Zr2Cr4Fe3C3 [C2/c] by DFT (r2SCAN) -> total magnetic moment per atom 0.9 μ_B/atom
FrYbS2 [R-3m] by r2SCAN+rVV10 -> total magnetic moment per atom 0.0 μ_B/atom
Na2Mg2F7 [Fd-3m] by DFT (r2SCAN) -> total magnetic moment per atom 0.1 μ_B/atom
K2RhTe3O12 [R-3m] by DFT (r2SCAN) -> total magnetic moment per atom 0.0 μ_B/atom
K2Mn3F8 [C2/m] by r2SCAN+U -> total magnetic moment per atom 1.2 μ_B/atom
FeGeAsO [P4/nmm] by r2SCAN+rVV10 -> total magnetic moment per atom 0.0 μ_B/atom
VCr2B4 [Immm] by DFT (r2SCAN) -> total magnetic moment per atom 0.0 μ_B/atom
LaFe2Al [R3m] by DFT (r2SCAN) -> total magnetic moment per atom 1.0 μ_B/atom
CePd3Ga8 [R-3m] by DFT (r2SCAN) -> total magnetic moment per atom 0.1 μ_B/atom
CoICl [Pna2_1] by r2SCAN+U+rVV10 -> total magnetic moment per atom 0.0 μ_B/atom
HfTi2MnCo8 [R3m] by DFT (r2SCAN) -> total magnetic moment per atom 1.1 μ_B/atom
TaWCr4 [F-43m] by DFT (r2SCAN) -> total magnetic moment per atom 0.1 μ_B/atom